Relaxed structures from a DFT study of interstitial H near the interface of SiO2 on Si(111)

They can include metastable forms and reference structures, such as a clean host or a free molecule. Learned potentials proposed many of the starting structures, and made any amorphous part.

A periodic cell (H7O85Si182, charge +1), relaxed in r2SCAN:
274
Lattice="11.5491 0 0 0 13.3358 0 -0.2515 0.7446 30.4363" pbc="T T T"
Si 7.582 0.181 0.635
Si 9.513 3.614 0.571
Si 9.573 10.25 0.644
Si 11.42 0.277 0.675
Si 1.94 3.442 0.719
Si 0.012 6.875 0.674
Si 3.712 6.931 0.656
Si 1.837 10.269 0.693
Si 5.588 10.304 0.668
Si 3.758 0.377 0.753
Si 5.656 3.584 0.793
Si 7.598 6.834 0.824
Si 7.578 9.151 1.325
Si 7.621 2.443 1.386
Si 11.441 2.5 1.425
Si 1.878 5.709 1.45
Si 11.478 9.115 1.443
Si 1.829 12.511 1.415
Si 5.622 5.813 1.525
Si 9.594 5.8 1.471
Si 3.729 9.135 1.492
Si 5.646 12.5 1.48
Si 9.523 12.461 1.454
Si 3.803 2.487 1.73
Si 7.609 9.149 3.731
Si 7.631 2.46 3.774
Si 11.462 2.486 3.803
Si 1.863 5.769 3.82
Si 9.578 5.799 3.825
Si 3.761 9.139 3.841
Si 11.469 9.129 3.804
Si 1.837 12.491 3.792
Si 5.676 12.486 3.837
Si 9.536 12.472 3.81
Si 5.665 5.816 3.868
Si 3.782 2.478 4.021
Si 1.816 1.356 4.644
Si 9.545 1.36 4.596
Si 7.624 4.693 4.57
Si 11.482 4.689 4.63
Si 1.839 8.006 4.592
Si 5.701 8.049 4.607
Si 9.528 8.037 4.579
Si 3.749 11.371 4.614
Si 7.608 11.354 4.585
Si 11.466 11.361 4.583
Si 5.73 1.354 4.66
Si 3.767 4.713 4.703
Si 7.635 4.704 6.938
Si 11.471 11.368 6.948
Si 1.834 1.357 7.005
Si 5.726 1.356 7.006
Si 9.551 1.362 6.961
Si 3.78 4.711 7.035
Si 11.487 4.699 6.982
Si 1.853 8.024 6.95
Si 5.71 8.049 6.969
Si 9.546 8.039 6.956
Si 3.767 11.375 6.979
Si 7.625 11.358 6.954
Si 9.55 3.59 7.735
Si 11.479 6.929 7.749
Si 1.836 10.248 7.735
Si 7.64 0.235 7.768
Si 11.457 0.243 7.778
Si 3.778 0.26 7.781
Si 1.849 3.586 7.782
Si 5.724 3.591 7.753
Si 3.782 6.94 7.766
Si 7.625 6.924 7.754
Si 5.698 10.266 7.766
Si 9.552 10.26 7.755
Si 1.865 3.592 10.134
Si 5.741 3.594 10.1
Si 9.56 3.595 10.089
Si -0.045 6.935 10.114
Si 3.795 6.934 10.118
Si 7.632 6.932 10.125
Si 1.839 10.251 10.091
Si 5.708 10.273 10.133
Si 9.564 10.274 10.126
Si 7.64 13.575 10.125
Si 11.464 13.58 10.142
Si 3.788 0.266 10.152
Si -0.078 2.486 10.885
Si 3.813 2.516 10.898
Si 7.655 2.464 10.886
Si 1.881 5.816 10.915
Si 5.704 5.803 10.91
Si 9.575 5.824 10.863
Si -0.075 9.147 10.929
Si 3.762 9.158 10.881
Si 7.644 9.163 10.908
Si 1.85 12.461 10.893
Si 5.713 12.487 10.948
Si 9.54 12.483 10.97
Si -0.064 2.471 13.236
Si 7.68 2.464 13.236
Si 9.599 5.829 13.212
Si 3.772 9.173 13.229
Si 1.853 12.448 13.243
Si 3.839 2.546 13.251
Si 1.919 5.814 13.29
Si 5.71 5.797 13.274
Si -0.078 9.155 13.31
Si 7.642 9.187 13.273
Si 5.718 12.495 13.322
Si 9.528 12.5 13.349
Si 1.91 1.375 13.867
Si 7.69 4.697 13.937
Si 5.7 8.05 13.934
Si -0.03 4.708 13.989
Si 5.737 1.415 14.051
Si 9.583 1.402 14.145
Si 1.866 8.036 14.055
Si 9.539 8.017 14.077
Si -0.096 11.382 14.091
Si 3.779 11.367 14.072
Si 3.808 4.726 14.226
Si 7.613 11.371 14.193
Si 1.957 1.348 16.154
Si 5.687 8.081 16.242
Si 7.744 4.676 16.251
Si 5.746 1.433 16.4
Si 0.027 4.654 16.369
Si 3.764 11.356 16.434
Si 9.62 1.443 16.549
Si 9.446 7.987 16.499
Si 1.935 8.074 16.458
Si 11.406 11.383 16.453
Si 7.59 11.355 16.608
Si 3.843 4.738 16.698
Si -0.052 6.926 16.76
Si 7.429 6.812 17.11
Si 0.075 13.648 17.088
Si 3.828 13.604 17.077
Si 1.887 3.448 17.197
Si 5.895 3.655 17.229
Si 1.778 10.304 17.186
Si 7.632 13.66 17.206
Si 9.647 3.72 17.308
Si 5.617 10.181 17.286
Si 9.525 10.188 17.32
Si 3.896 7.056 17.359
H 3.773 13.655 18.556
O 0.518 0.472 18.673
O 6.868 6.566 18.655
O 7.428 0.527 18.828
O 1.53 3.005 18.759
O 6.378 3.916 18.801
O 1.619 10.26 18.812
O 9.84 4.032 18.926
O 4.15 7.504 18.946
O 5.386 9.855 18.903
O 9.553 9.881 18.946
Si 1.171 1.646 19.582
Si 6.688 5.278 19.654
H 1.633 5.867 19.849
Si 4.653 8.764 19.881
O 8.026 11.651 20.055
Si 8.037 13.257 20.184
O 2.497 1.063 20.286
Si 9.688 4.88 20.318
O 0.865 8.224 20.331
Si 1.747 9.592 20.274
O 8.115 5.252 20.413
O 10.751 6.136 20.376
Si 8.961 10.374 20.374
O 9.533 13.801 20.39
O 5.395 5.394 20.63
O 3.309 9.331 20.572
O 0.087 1.96 20.73
Si 0.734 6.644 20.719
O 5.644 8.458 21.137
O 8.08 9.257 21.131
O 1.24 10.673 21.345
O 10.167 10.759 21.343
O 7.177 13.711 21.434
Si 10.649 0.901 21.466
O 4.748 1.348 21.508
O 9.967 4.023 21.629
Si 3.156 1.431 21.707
O -0.06 12.935 21.891
Si -0.054 11.33 22.037
O 2.705 2.934 22.128
Si 6.775 9.164 22.091
Si 5.165 5.538 22.233
O 1.21 6.457 22.272
Si 6 0.849 22.39
O 3.842 6.435 22.596
H 10.046 8.124 22.621
O 6.305 10.628 22.597
O 10.037 1.695 22.742
O 6.593 6.139 22.67
O 2.649 13.756 22.87
Si 10.4 3.269 22.974
O 5.085 4.131 23.029
O 0.412 3.408 23.239
H 10.495 8.029 23.205
O 6.568 2.021 23.323
O 5.531 12.979 23.327
Si 2.404 6.281 23.378
Si 1.977 3.365 23.52
O 7.127 8.414 23.499
O -0.059 10.936 23.584
Si 6.008 11.556 23.888
O 2.425 4.809 24.018
Si 7.01 6.886 24.026
Si 5.953 3.283 24.098
O 9.706 3.935 24.252
Si 2.255 0.7 24.428
O 8.404 6.295 24.629
O 2.351 2.294 24.667
O 7.193 4.055 24.749
O 2.12 7.22 24.673
O 0.72 13.634 24.669
O 4.782 11.023 24.788
O 7.31 11.735 24.844
O 2.251 10.87 24.939
H 9.827 13.091 24.865
O 5.763 6.598 25.043
Si 0.659 10.63 24.99
Si 8.605 4.737 25.092
O 4.992 2.85 25.319
O 0.45 9.082 25.312
O 3.276 13.228 25.38
Si 3.509 11.636 25.58
Si 11.07 13.104 25.628
Si 1.374 7.922 25.937
O -0.001 11.612 26.09
Si 7.526 11.949 26.439
Si 5.712 6.23 26.629
O 8.985 4.648 26.658
O 7.528 13.515 26.83
O 10.885 0.707 26.917
Si 5.076 3.225 26.893
O 0.303 7.102 26.868
O 8.925 11.258 26.871
O 5.815 4.666 27.009
O 2.473 8.496 26.987
O 7.001 7.024 27.145
O 6.342 11.23 27.242
O 3.728 11.403 27.168
O 4.325 6.712 27.268
O 3.622 3.304 27.566
O 5.895 2.081 27.671
O 10.896 3.196 27.828
O 10.624 9.348 27.79
Si 7.283 1.318 27.949
O 1.529 1.791 27.887
O 8.463 2.389 27.855
Si 9.366 3.713 27.922
Si 3.706 8.038 27.93
O 4.855 9.17 27.939
Si -0.07 1.696 28.03
O 9.45 7.027 28.039
Si 10.895 7.75 28.017
Si 4.995 10.778 27.968
Si 9.302 10.248 28.075
Si 7.957 7.604 28.273
O 8.058 9.217 28.255
Si 2.669 2.627 28.668
O 9.165 4.449 29.353
O 9.46 11.103 29.436
O 7.261 14.025 29.436
O 11.07 1.083 29.469
O 0.005 7.547 29.477
O 3.276 7.723 29.451
O 5.051 11.273 29.495
O 3.485 1.558 29.588
O 1.976 3.807 29.561
H 1.611 10.976 29.637
H 5.248 4.326 29.746
O 7.28 7.182 29.662

A periodic cell (H7O85Si182, charge -1), relaxed in r2SCAN:
274
Lattice="11.5491 0 0 0 13.3358 0 -0.2515 0.7446 30.4363" pbc="T T T"
Si 9.53 3.623 0.549
Si 7.608 0.192 0.635
Si 11.436 0.28 0.677
Si 1.955 3.448 0.72
Si 0.028 6.888 0.69
Si 3.74 6.932 0.689
Si 1.85 10.272 0.701
Si 5.599 10.321 0.667
Si 9.582 10.258 0.651
Si 3.776 0.383 0.761
Si 5.67 3.593 0.8
Si 7.614 6.845 0.832
Si 7.586 9.161 1.331
Si 7.64 2.455 1.383
Si 11.454 2.506 1.42
Si 1.845 12.515 1.421
Si 1.892 5.714 1.462
Si 9.609 5.804 1.471
Si 3.747 9.143 1.502
Si 11.488 9.126 1.457
Si 5.668 12.512 1.486
Si 9.54 12.467 1.466
Si 5.646 5.816 1.55
Si 3.816 2.494 1.736
Si 7.617 9.152 3.736
Si 7.644 2.464 3.774
Si 11.472 2.489 3.801
Si 1.873 5.769 3.829
Si 9.588 5.798 3.826
Si 3.773 9.143 3.849
Si 11.478 9.132 3.814
Si 1.848 12.492 3.798
Si 5.69 12.49 3.843
Si 9.549 12.474 3.82
Si 5.68 5.816 3.887
Si 3.793 2.48 4.027
Si 1.824 1.357 4.649
Si 9.556 1.364 4.601
Si 7.638 4.693 4.584
Si 11.491 4.689 4.637
Si 1.849 8.008 4.6
Si 9.535 8.036 4.583
Si 5.712 8.051 4.619
Si 3.761 11.374 4.623
Si 7.62 11.356 4.593
Si 11.478 11.363 4.597
Si 5.742 1.358 4.665
Si 3.777 4.714 4.714
Si 7.644 4.701 6.949
Si 1.838 1.354 7.009
Si 5.733 1.355 7.011
Si 9.559 1.363 6.966
Si -0.057 4.696 6.988
Si 3.785 4.707 7.043
Si 1.859 8.02 6.957
Si 5.718 8.046 6.979
Si 9.551 8.034 6.959
Si 3.775 11.37 6.987
Si 7.635 11.354 6.96
Si 11.479 11.363 6.959
Si 7.648 0.233 7.772
Si 11.461 0.238 7.785
Si 3.784 0.256 7.785
Si 1.853 3.582 7.791
Si 5.731 3.589 7.763
Si 9.557 3.588 7.75
Si 3.787 6.936 7.776
Si 7.631 6.92 7.768
Si 11.482 6.925 7.757
Si 1.843 10.241 7.75
Si 5.707 10.263 7.773
Si 9.559 10.253 7.766
Si 1.862 3.588 10.14
Si 5.743 3.589 10.109
Si 9.564 3.594 10.102
Si -0.049 6.927 10.121
Si 3.793 6.926 10.126
Si 7.637 6.925 10.138
Si 1.842 10.234 10.108
Si 5.716 10.26 10.135
Si 9.567 10.257 10.137
Si 7.645 13.569 10.126
Si 11.463 13.574 10.147
Si 3.789 0.256 10.154
Si -0.079 2.475 10.897
Si 3.811 2.507 10.897
Si 7.658 2.458 10.893
Si 1.875 5.811 10.927
Si 5.705 5.799 10.92
Si 9.576 5.819 10.893
Si 3.777 9.148 10.893
Si 7.646 9.154 10.93
Si 1.849 12.45 10.892
Si 5.719 12.475 10.942
Si -0.076 9.132 10.956
Si 9.54 12.468 10.973
Si -0.068 2.481 13.242
Si 3.83 2.535 13.246
Si 7.678 2.455 13.243
Si 9.6 5.824 13.242
Si 3.774 9.144 13.236
Si 1.845 12.434 13.239
Si 1.893 5.813 13.295
Si 5.704 5.788 13.283
Si -0.083 9.121 13.338
Si 7.659 9.155 13.297
Si 5.722 12.477 13.311
Si 9.52 12.477 13.351
Si 1.899 1.361 13.854
Si 7.681 4.689 13.949
Si 5.73 1.396 14.032
Si -0.04 4.697 14.047
Si 5.709 8.036 13.966
Si 3.781 11.351 14.041
Si 9.586 1.381 14.133
Si 1.879 8.03 14.09
Si -0.103 11.36 14.088
Si 3.785 4.72 14.204
Si 9.531 7.999 14.159
Si 7.605 11.345 14.207
Si 1.942 1.339 16.137
Si 7.718 4.655 16.264
Si 5.708 8.033 16.283
Si 5.729 1.41 16.375
Si 0 4.722 16.397
Si 3.754 11.337 16.389
Si 11.393 11.351 16.448
Si 9.617 1.409 16.528
Si 1.881 8.03 16.452
Si 9.516 7.921 16.561
Si 7.57 11.323 16.632
Si 3.792 4.728 16.657
Si 3.812 13.579 17.043
Si 1.786 10.276 17.143
Si 0.077 13.614 17.076
Si 1.827 3.446 17.164
Si 5.827 3.638 17.177
Si 7.468 6.786 17.177
Si 7.62 13.64 17.185
Si 9.64 3.681 17.268
Si -0.012 6.909 17.272
Si 3.863 7.051 17.333
Si 5.574 10.149 17.292
Si 9.511 10.143 17.328
H 3.762 13.622 18.522
O 1.533 2.986 18.735
O 6.925 6.464 18.722
O 0.548 13.784 18.653
O 7.42 0.539 18.805
O 6.194 3.863 18.776
O 1.691 10.361 18.772
O 9.752 3.917 18.902
O 4.145 7.447 18.93
O 5.265 9.845 18.901
O 9.575 9.921 18.97
Si 1.191 1.631 19.564
Si 0.243 6.807 19.642
Si 6.584 5.169 19.678
H 1.305 5.826 19.921
Si 4.555 8.727 19.88
O 7.983 11.657 20.034
O 10.3 6.269 20.089
O 0.629 8.329 20.083
Si 1.641 9.586 20.195
Si 8.03 13.262 20.159
O 2.527 1.076 20.277
Si 9.556 4.83 20.251
Si 8.92 10.382 20.379
O 9.537 13.781 20.351
O 7.959 4.92 20.485
O 3.174 9.223 20.549
O 0.103 1.929 20.708
O 5.317 5.361 20.664
O 5.564 8.483 21.137
O 8.008 9.253 21.074
O 1.133 10.666 21.272
Si 10.631 0.91 21.444
O 10.057 10.79 21.423
O 7.189 13.736 21.417
O 4.768 1.38 21.52
O 10.16 4.142 21.554
Si 3.17 1.469 21.702
O -0.119 12.937 21.936
Si -0.111 11.323 22.042
O 2.721 2.965 22.116
Si 6.725 9.165 22.062
Si 5.143 5.539 22.279
Si 6.024 0.872 22.387
O 1.238 6.69 22.393
O 6.302 10.64 22.59
O 9.988 1.779 22.653
O 6.614 6.109 22.662
O 3.913 6.467 22.717
H 10.793 7.774 22.785
Si 10.455 3.333 22.904
H 10.142 8.134 22.87
O 2.666 13.777 22.857
O 5.113 4.113 23.064
O 6.615 2.019 23.339
O 0.441 3.314 23.29
O 5.557 12.995 23.321
Si 2.37 6.369 23.394
Si 2.017 3.424 23.521
O 7.1 8.419 23.467
O -0.035 10.921 23.587
Si 6.024 11.57 23.879
O 2.448 4.847 24.037
Si 7.01 6.892 23.999
Si 5.997 3.281 24.115
O 9.716 4.009 24.157
Si 2.294 0.743 24.415
O 8.406 6.331 24.631
O 2.429 2.326 24.652
O 0.762 13.673 24.687
O 7.23 4.056 24.783
O 4.809 11.045 24.799
O 7.326 11.745 24.844
H 9.869 13.112 24.848
O 2.294 7.196 24.858
O 2.277 10.892 24.934
O 5.786 6.616 25.047
Si 0.69 10.615 24.985
Si 8.643 4.772 25.055
O 5.061 2.815 25.35
O 0.505 9.08 25.353
O 3.307 13.253 25.371
Si 3.528 11.661 25.573
Si 11.112 13.111 25.615
Si 1.435 7.92 25.984
O 0.025 11.617 26.076
Si 7.535 11.968 26.435
O 9.062 4.661 26.62
Si 5.72 6.252 26.622
O 7.526 13.536 26.828
O 10.904 0.695 26.923
Si 5.101 3.235 26.905
O 0.329 7.115 26.909
O 8.935 11.284 26.882
O 5.809 4.689 27.021
O 2.454 8.551 27.108
O 7.02 7.025 27.16
O 3.746 11.431 27.167
O 4.35 6.756 27.281
O 6.359 11.25 27.254
O 3.639 3.299 27.57
O 5.918 2.117 27.732
O 8.489 2.409 27.823
O 10.928 3.191 27.838
O 10.632 9.37 27.809
Si 7.308 1.341 27.949
O 1.549 1.775 27.907
Si 9.402 3.727 27.891
Si -0.052 1.685 28.03
Si 10.916 7.772 28.03
Si 3.725 8.064 27.965
O 4.873 9.202 27.989
Si 5.005 10.808 27.974
O 9.467 7.048 28.07
Si 9.308 10.266 28.078
Si 7.97 7.619 28.279
O 8.065 9.233 28.258
Si 2.688 2.626 28.67
O 9.186 4.454 29.332
O 9.461 11.118 29.445
O 7.32 14.042 29.437
O 11.079 1.076 29.473
O 0.018 7.578 29.499
O 3.334 7.706 29.491
O 5.06 11.322 29.5
O 3.505 1.563 29.599
O 1.996 3.807 29.566
H 1.621 10.976 29.645
O 7.289 7.202 29.672
H 5.256 4.347 29.755

A periodic cell (H7O85Si182, net moment 1 μB), relaxed in r2SCAN:
274
Lattice="11.5491 0 0 0 13.3358 0 -0.2515 0.7446 30.4363" pbc="T T T"
Si 9.529 3.623 0.546
Si 7.607 0.19 0.63
Si 9.582 10.257 0.647
Si 11.435 0.278 0.671
Si 1.955 3.444 0.714
Si 0.028 6.886 0.687
Si 3.739 6.93 0.684
Si 1.849 10.27 0.696
Si 5.598 10.321 0.663
Si 3.774 0.382 0.755
Si 5.671 3.593 0.794
Si 7.613 6.844 0.828
Si 7.589 9.161 1.33
Si 7.642 2.454 1.381
Si 11.456 2.505 1.418
Si 1.847 12.514 1.419
Si 1.896 5.712 1.462
Si 5.648 5.815 1.549
Si 9.611 5.804 1.47
Si 3.748 9.143 1.5
Si 11.49 9.125 1.455
Si 5.669 12.512 1.485
Si 9.542 12.467 1.464
Si 3.821 2.494 1.733
Si 7.617 9.151 3.733
Si 7.644 2.463 3.77
Si 11.472 2.487 3.798
Si 1.873 5.767 3.827
Si 9.587 5.797 3.823
Si 3.773 9.141 3.845
Si 11.477 9.131 3.811
Si 1.848 12.49 3.794
Si 5.689 12.488 3.84
Si 9.548 12.473 3.817
Si 5.68 5.815 3.884
Si 3.792 2.479 4.022
Si 1.826 1.356 4.648
Si 9.557 1.363 4.6
Si 7.64 4.692 4.583
Si 11.492 4.688 4.636
Si 1.85 8.008 4.599
Si 9.537 8.036 4.583
Si 5.713 8.051 4.617
Si 3.762 11.373 4.622
Si 7.622 11.355 4.592
Si 11.48 11.362 4.595
Si 5.745 1.357 4.663
Si 3.779 4.713 4.713
Si 7.644 4.699 6.946
Si 1.838 1.352 7.007
Si 5.732 1.353 7.008
Si 9.558 1.361 6.963
Si -0.058 4.694 6.985
Si 3.785 4.705 7.041
Si 1.859 8.018 6.955
Si 5.718 8.044 6.976
Si 9.55 8.033 6.957
Si 3.774 11.368 6.984
Si 7.635 11.353 6.958
Si 11.479 11.361 6.957
Si 9.559 3.587 7.749
Si 7.65 0.232 7.771
Si 11.463 0.237 7.784
Si 3.785 0.255 7.784
Si 1.855 3.581 7.789
Si 5.732 3.588 7.762
Si 3.789 6.936 7.774
Si 7.633 6.92 7.767
Si 11.483 6.925 7.756
Si 1.845 10.24 7.75
Si 5.709 10.263 7.773
Si 9.56 10.252 7.765
Si 1.862 3.586 10.137
Si 5.742 3.587 10.107
Si 9.563 3.592 10.1
Si -0.049 6.925 10.118
Si 3.793 6.924 10.123
Si 7.636 6.923 10.136
Si 1.841 10.232 10.107
Si 5.716 10.258 10.133
Si 9.567 10.256 10.135
Si 7.644 13.568 10.123
Si 11.462 13.572 10.144
Si 3.788 0.255 10.152
Si -0.076 2.474 10.896
Si 3.813 2.506 10.897
Si 7.66 2.457 10.893
Si 1.877 5.81 10.926
Si 5.706 5.798 10.92
Si 9.578 5.819 10.892
Si 3.779 9.147 10.892
Si 7.648 9.153 10.931
Si 1.85 12.45 10.892
Si 5.721 12.475 10.942
Si -0.074 9.131 10.957
Si 9.542 12.467 10.973
Si -0.069 2.479 13.24
Si 3.829 2.534 13.244
Si 7.677 2.453 13.242
Si 9.599 5.823 13.239
Si 3.773 9.143 13.234
Si 1.843 12.432 13.238
Si 1.892 5.811 13.291
Si 5.702 5.786 13.282
Si -0.085 9.119 13.337
Si 7.659 9.154 13.296
Si 5.722 12.475 13.309
Si 9.518 12.476 13.35
Si 1.902 1.361 13.857
Si 5.733 1.395 14.036
Si -0.037 4.697 14.046
Si 7.684 4.688 13.951
Si 5.712 8.036 13.969
Si 3.784 11.35 14.042
Si 9.589 1.38 14.136
Si 1.882 8.029 14.092
Si -0.101 11.359 14.092
Si 3.787 4.72 14.207
Si 9.533 7.997 14.163
Si 7.607 11.344 14.211
Si 1.94 1.336 16.139
Si 7.715 4.651 16.263
Si 5.706 8.032 16.283
Si 5.724 1.409 16.376
Si -0.002 4.723 16.393
Si 3.753 11.336 16.387
Si 11.388 11.349 16.449
Si 9.614 1.409 16.528
Si 1.877 8.029 16.451
Si 9.512 7.917 16.562
Si 7.568 11.323 16.634
Si 3.787 4.727 16.656
Si 1.79 10.277 17.15
Si 0.081 13.614 17.084
Si 3.814 13.578 17.052
Si 1.827 3.446 17.171
Si 5.83 3.638 17.184
Si 7.47 6.785 17.185
Si 7.621 13.642 17.194
Si 9.645 3.684 17.276
Si -0.008 6.908 17.279
Si 3.866 7.053 17.341
Si 5.577 10.148 17.301
Si 9.514 10.14 17.336
H 3.765 13.616 18.532
O 1.527 2.989 18.737
O 6.925 6.462 18.724
O 0.549 13.786 18.657
O 7.418 0.541 18.81
O 6.194 3.863 18.78
O 1.694 10.361 18.774
O 9.756 3.924 18.905
O 4.146 7.448 18.934
O 5.261 9.846 18.904
O 9.575 9.914 18.973
Si 1.191 1.633 19.572
Si 6.585 5.168 19.685
Si 0.238 6.816 19.652
H 1.301 5.838 19.941
Si 4.553 8.728 19.889
O 7.99 11.657 20.023
O 10.294 6.278 20.089
O 0.622 8.339 20.088
Si 1.639 9.593 20.203
Si 8.03 13.262 20.164
O 2.529 1.081 20.276
Si 9.557 4.835 20.259
Si 8.921 10.382 20.383
O 9.536 13.788 20.351
O 7.96 4.919 20.488
O 3.17 9.22 20.553
O 0.101 1.931 20.711
O 5.316 5.362 20.667
O 5.564 8.484 21.141
O 8.006 9.254 21.075
O 1.135 10.678 21.273
Si 10.627 0.915 21.45
O 10.06 10.789 21.422
O 7.187 13.724 21.422
O 4.771 1.378 21.519
O 10.168 4.152 21.558
Si 3.173 1.469 21.704
O -0.126 12.942 21.941
Si -0.112 11.329 22.047
O 2.724 2.966 22.116
Si 6.725 9.168 22.067
Si 5.148 5.539 22.283
Si 6.023 0.87 22.391
O 1.253 6.7 22.394
O 6.301 10.644 22.589
O 9.982 1.788 22.654
O 6.617 6.115 22.661
O 3.915 6.468 22.715
H 10.787 7.775 22.788
Si 10.457 3.338 22.909
H 10.136 8.133 22.879
O 2.664 13.778 22.856
O 5.115 4.115 23.067
O 6.618 2.02 23.335
O 0.444 3.314 23.29
O 5.553 12.997 23.327
Si 2.384 6.368 23.406
Si 2.019 3.419 23.523
O 7.1 8.423 23.471
O -0.036 10.92 23.589
Si 6.022 11.57 23.881
O 2.447 4.847 24.036
Si 7.012 6.895 24.002
Si 6.002 3.28 24.116
O 9.723 4.02 24.16
Si 2.294 0.74 24.416
O 8.406 6.336 24.634
O 2.433 2.324 24.653
O 0.761 13.674 24.686
O 7.234 4.058 24.78
O 4.808 11.041 24.799
O 7.326 11.744 24.844
H 9.868 13.11 24.845
O 2.288 7.198 24.857
O 2.276 10.889 24.935
O 5.784 6.615 25.045
Si 0.689 10.616 24.988
Si 8.644 4.776 25.058
O 5.066 2.813 25.35
O 0.501 9.08 25.354
O 3.306 13.25 25.37
Si 3.527 11.659 25.573
Si 11.11 13.112 25.614
Si 1.431 7.924 25.988
O 0.024 11.619 26.077
Si 7.535 11.967 26.434
O 9.061 4.663 26.622
Si 5.72 6.252 26.621
O 7.527 13.536 26.826
O 10.899 0.697 26.92
Si 5.103 3.235 26.904
O 0.329 7.113 26.91
O 8.935 11.283 26.881
O 5.811 4.689 27.02
O 2.455 8.552 27.107
O 7.018 7.028 27.158
O 3.745 11.429 27.168
O 4.349 6.755 27.279
O 6.36 11.25 27.255
O 3.64 3.3 27.568
O 5.92 2.118 27.734
O 8.492 2.408 27.827
O 10.929 3.193 27.841
O 10.633 9.369 27.81
Si 7.309 1.341 27.946
O 1.548 1.774 27.903
Si 9.403 3.727 27.89
Si -0.053 1.686 28.026
Si 10.914 7.771 28.029
Si 3.726 8.064 27.963
O 4.873 9.202 27.993
Si 5.005 10.808 27.971
O 9.466 7.047 28.072
Si 9.309 10.265 28.076
Si 7.969 7.619 28.277
O 8.065 9.234 28.263
Si 2.688 2.625 28.663
O 9.187 4.455 29.333
O 9.463 11.119 29.444
O 7.32 14.039 29.436
O 11.08 1.075 29.47
O 0.018 7.576 29.5
O 3.332 7.703 29.49
O 5.06 11.323 29.5
O 3.504 1.563 29.596
O 1.997 3.805 29.563
H 1.619 10.975 29.641
O 7.288 7.2 29.67
H 5.257 4.347 29.75
